DFT results

Within GGA-PBE, the (10-10) face of hexagonal Sc₂Pb intermetallic (P6₃/mmc) (4.4 Å thick film) is found to have a density of states within about 0.2 eV of the Fermi energy of 1.533 states/eV per atom.
Within GGA-PBEsol, the (0 0 1) face of orthorhombic Ti₂CrN₃ (titanium chromium nitride) (Immm) (4.4 Å thick film) is found to have a surface energy of 3.02 J/m^2.
Within PET-OMat-S (machine-learned potential), Ru substituting for Co in Co3PdSi4 (R3) (1 in 12) is found to have a substitutional energy of -0.24 eV.
rock-salt TiC (Fm-3m) was studied in GFN1-xTB (tight binding), where its polycrystalline longitudinal sound velocity equals 9.525 km s⁻¹, its transverse sound velocity v_t of the polycrystalline aggregate equals 5.263 km s⁻¹ and its Debye temperature from elastic wave velocities equals 815.9 K. When it is measured, the longitudinal speed of sound is 10.03 km/s (298 K), the transverse speed of sound is 6.1 km/s (ceramic, 96% dense, pulse-echo ultrasonic) and the Debye temperature is 845 K (calorimetric, per gram-atom of alloy, low-temperature heat capacity).
Within GGA-PBEsol, a Sn dopant on a Ga site (Sn(Ga)) in CuAu-I Ga₀.₅Al₀.₅As (1 out of 8) is found to have a cell length a of 4.037 angstrom, a unit-cell parameter c of 5.715 angstrom, an average of the 4 shortest interatomic distances from the doping site of 2.649 angstrom and a relative change in volume per atom of 2.103 %.
Ga substituting for Si in beta-tin Si (I41/amd) (1 in 32) was studied in SevenNet-l3i5 (machine-learned potential), where its substitutional energy equals 0.10 eV.
Within r2SCAN+D3(BJ), a free-standing 2D crystal of alpha-platinic oxide (P-3m1) (layer count 3) is found to have a m_e* of 0.96 m_e.
Within optB88-vdW, the (100) surface of epsilon-HfH2 (I4/mmm) (6.9 Å film) is found to have a density of states within about 0.2 eV of the Fermi energy of 0.325 states/eV per atom.
Within MEAM (force field), the (1 1 0) face of delta-titanium(III) nitride (6.0 Å thick film) is found to have a surface energy of 2.39 J/m^2.
Mg3Cd3Se4S2 (Cm) was studied in GGA-PBE, where its S–neighbour distance averaged over the 4 closest atoms equals 2.524 angstrom and its Se–neighbour distance averaged over the 4 closest atoms equals 2.639 angstrom.
Within rSCAN, orthorhombic ordered Sn₀.₅Ge₀.₅O₂ (Cmmm) is found to have a calculated largest E_g near the Fermi energy of 1.595 eV and a calculated occupied-unoccupied gap of 1.595 eV.
Within GGA-PBE, orthorhombic Fe₃Co₄Ni intermetallic (Amm2) (remark: doubtful: it includes the strain energy of another functional's geometry) is found to have a heat of formation of 0.06 eV atom⁻¹.
A neutral H interstitial (Hᵢ) in alpha-cristobalite silicon(IV) oxide (P4₃2₁2) (24-atom supercell, Si-rich conditions) was studied in SevenNet-0+D3(BJ) (machine-learned potential), where its formation energy E_f equals 2.38 eV.
A neutral vacancy on the Ga sublattice (V(Ga)) in cubic ordered Ga₀.₂₅Al₀.₇₅N (P-43m) (supercell of 32 atoms) was studied in LDA, where its total spin magnetic moment of the cell equals 3 Bohr magnetons and its highest spin magnetic moment among all atomic sites equals 0.666 Bohr magnetons.
Within r²SCAN, a neutral vacancy on the Mg sublattice (V(Mg)) in rhombohedral ordered MgIn₀.₅Ga₁.₅O₄ (R-3m) (supercell size: 28 atoms, reference: pure elements) (remark: doubtful: it includes the strain energy of another functional's geometry) is found to have a formation energy E_f of 9.40 eV.
A Sb dopant on a vanadium site (Sb(V)) in tetragonal TiVO₄ (titanium vanadium oxide) (P-42₁m) (1 out of 4) was studied in r²SCAN, where its density of states within about 0.4 eV of the Fermi energy equals 0.200 states/eV per atom, its spin polarisation of the electronic states near the Fermi level equals 99.32 %, its total spin magnetic moment of the cell equals 4 Bohr magnetons and its highest spin magnetic moment among all atomic sites equals 1.383 Bohr magnetons.